InTi2S4 (Fd-3m) by r2SCAN meta-GGA → cell volume per atom 20.6 Å³/atom